Calculated properties

compound & symmetry & case & theory & remark & result \\
\hline
trigonal Al2OsRu2Ti & P-3m1 & - & SCAN & - & net spin moment 0.00 Bohr magnetons per atom \\
triclinic KNa5C6O12 & P-1 & - & r²SCAN+rVV10 & - & volume per atom 11.9 Å³/atom \\
trigonal Ta6Zn3LaBa8O27 & P-31m & neutral O vacancy (V_O), O-rich conditions & r²SCAN & - & ΔEf 5.58 eV \\
trigonal V5K3O14 & P31m & - & HSE06 & - & computed Eg 3.53 eV \\
PbLu15Bi15PdO48 & R3 & - & r²SCANh & - & formation energy -2.40 eV atom⁻¹ \\
KAgSc2V4O14 & P21 & (100) surface, slab: large & the study of adsorption in HSE06 (starting from r²SCAN's structures) & - & H2O adsorption energy (HSE06) -0.77 eV \\
rhombohedral HfMnO3 & R-3 & - & r²SCAN & - & computed Eg 3.25 eV \\
triclinic MoV7Ba16F48 & P-1 & - & r²SCAN+U & - & bulk modulus B 38 GPa \\
orthorhombic ordered Cs2Mg1.5Cd1.5Te4(123) surface & I222 & - & r²SCAN+rVV10 & - & specific surface energy 0.33 J/m² \\
hexagonal CsNb16V9Cr12Si6Bi2 & P-6m2 & - & r²SCAN & - & surface energy of the most stable facet and termination 0.17 J/m²; WF of the most easily formed facet in its most stable termination 1.66 eV \\
orthorhombic ordered Na0.5Li0.5GdSi2N4 & Pca2_1 & - & r²SCAN+U, at the ground state's structure & - & estimated depth of the Ce³⁺ 5d level below the conduction band edge 0.57 eV \\
La13Nd6O28 & R-3m & - & r²SCAN & - & bulk modulus B 126 GPa \\
tetragonal SnTaRu2(102) surface & I4/mmm & - & r²SCAN & - & work function φ 4.16 eV \\
Cu4Mg7PtAl4Se16 & P-4 & - & r²SCAN & - & formation energy -0.97 eV atom⁻¹ \\
monoclinic W6Ta14AsS39 & Pm & - & r²SCAN+rVV10 & - & bulk modulus B 56 GPa \\
rhombohedral TlAsF6 & R-3 & - & r²SCAN & - & crystallographic density Dx 5.40 g/cm^3; decomposition energy (negative if stable) -174 meV/atom \\
orthorhombic Ta2Cd2NaN5 & Cmc2_1 & - & r²SCAN & - & net spin moment 0.00 Bohr magnetons per atom \\
trigonal In3O4F & P-3 & - & optB86b-vdW & - & crystallographic density Dx 6.70 g/cm^3; decomposition energy (negative if stable) 45 meV/atom \\
Ac2Ni2Ga & Immm & - & r²SCAN & - & formation energy -0.34 eV atom⁻¹ \\
TaGe & P4/nmm & - & r²SCAN & - & G 86 GPa; Young's modulus 222 GPa \\
rhombohedral AlZnSbTe(10-11) surface & R3m & - & r²SCAN+rVV10 & may be polar & specific surface energy 0.80 J/m² \\
marcasite-type RuN2(101) surface & - & - & RPBE & on (101), next to Ru & RPBE activation energy for CO2 dissociation from the gas phase 1.87 eV; final-state energy EFS for CO2 dissociation (adjacent fragments, RPBE) 0.98 eV; CO2 dissociation TS energy (RPBE) 1.87 eV \\
triclinic Cu31YCa16O64 & P1 & - & r²SCAN+U & - & computed Eg 0.57 eV \\
tetragonal CsBa3CN5F4 & P-42_1m & - & HSE06 & - & computed minimum direct band gap 4.08 eV \\
trigonal Al4Nb2Ti2Si2C9 & P-3m1 & - & r²SCAN & - & G 157 GPa; Young's modulus 381 GPa \\
tetragonal GaCuAgBS4 & I-4 & - & r²SCAN+rVV10 & - & crystallographic density Dx 4.59 g/cm^3; decomposition energy (negative if stable) 10 meV/atom; cohesion energy 4.15 eV atom⁻¹ \\
monoclinic SnAlInZnN4 & Pc & - & r²SCAN & - & crystallographic density Dx 6.06 g/cm^3; decomposition energy (negative if stable) 7 meV/atom; cohesion energy 4.21 eV atom⁻¹ \\
tetragonal AuPd2Th5 & I4/mcm & - & r²SCAN & - & G 16 GPa; Young's modulus 46 GPa \\
Cu3Cd2Zn2Al3Te8Se2 & C2 & - & r²SCAN & - & volume per atom 27.8 Å³/atom \\
triclinic Na11Sb3S16(011) surface & P1 & - & r²SCAN & - & specific surface energy 0.24 J/m² \\
Ni6Ru2Al7Si2 & P-3m1 & - & r²SCAN & - & formation energy -0.59 eV atom⁻¹ \\
cubic Zn5Ni4As4 & P-43m & - & r²SCAN & - & volume per atom 14.5 Å³/atom \\